{"formula": "monoclinic VSnPt2Se8", "sg": "C2/m", "case": "sheet, number of layers: 2", "xc": "BEEF-vdW", "net magnetic moment μ [μB/atom]": 0.08}